Simulation summary

[B3LYP] A15 niobium-germanium (Pm-3n, #223): magnetization M = 0.0 μB per atom
[LAK] γ′-trinickel aluminide: magnetization M = 0.3 μB per atom [experimental value: saturation moment per atom = 0.0563 μB (magnetization measurement)]